{"compound": "c-CeO₂(110) (fluorite, Fm-3m, free-standing slab, 8 cation layers)", "system": "double-sided NH₃ adsorption, 1 per side per 42 Å² cell", "method": "r²SCAN+rVV10", "remark": "not checked against measurements", "cation layer 1 effective coordination number (layers numbered from the surface, mean of top and bottom)": 6.0, "cation layer 2 effective coordination number (layers numbered from the surface, mean of top and bottom)": 7.9, "cation layer 3 effective coordination number (layers numbered from the surface, mean of top and bottom)": 8.0, "cation layer 4 effective coordination number (layers numbered from the surface, mean of top and bottom)": 8.0}
{"compound": "reaction AlH(Me-amd)* → Al(Me-amd)* + H* on Al/Rh-terminated RhAl(110)", "system": "Me-amd: N,N'-dimethylacetamidinate", "method": "harmonic transition-state theory on rev-vdW-DF2", "remark": "this method missed its lab check on barriers", "log₁₀ of the forward rate constant kf (s⁻¹) at 200 °C": 12.9, "log₁₀ of the forward rate constant kf (s⁻¹) at 300 °C": 13.0, "log₁₀ of the forward rate constant kf (s⁻¹) at 400 °C": 13.0, "log10 kb (s⁻¹ per site, unit coverages) at 300 °C": 12.6}
{"compound": "gas-phase reaction GeFCl3 → GeFCl2 + Cl", "method": "PBE0-D3(BJ)", "DH_298 (bond dissociation enthalpy) [kJ mol⁻¹]": 370.6, "entropy of reaction, ΔS_rxn (T = 298 K, P = 1 bar) [J/(mol K)]": 150}
{"compound": "process GaH₂Br(g) + e⁻ → GaH₂(g) + Br⁺(g) + 2e⁻", "method": "r²SCAN-D4//ωB97X-D3(BJ)", "remark": "not checked against measurements", "thermodynamic threshold (T = 0 K) [eV]": 15.79}